Simulation summary

Q: What does r2SCAN+rVV10 give for a metal-ferroelectric-metal stack of (001)-oriented P4mm PbTiO3 and Pt(001) electrodes at zero bias (17 cation planes thick, ending in PbO, at -2% biaxial strain, fcc Pt strained to fit the film, abrupt single-domain model, planes counted from the interface that the polarization points away from) (remark: not checked against measurements)?
A: The average Bader charge of the cations in cation plane 13 is 1.43 e, the average Bader charge of the cations in cation plane 14 is 2.27 e, the average Bader charge of the cations in cation plane 15 is 1.43 e, the average Bader charge of the cations in cation plane 16 is 2.28 e and the average Bader charge of the cations in cation plane 17 is 1.12 e.

Task: estimate the r2SCAN+rVV10 result for a (001)-oriented ferroelectric PbTiO3 film (P4mm) sandwiched between short-circuited VN(001) electrodes (17 cation planes thick, ending in TiO2, rock-salt VN strained to fit the film, abrupt single-domain model, planes counted from the interface that the polarization points away from) (remark: not checked against measurements; the electrode is strained by up to 5.3%).
Answer: average Bader charge of the cations in cation plane 13 2.29 e, average Bader charge of the cations in cation plane 14 1.43 e, average Bader charge of the cations in cation plane 15 2.28 e, average Bader charge of the cations in cation plane 16 1.44 e and average Bader charge of the cations in cation plane 17 2.00 e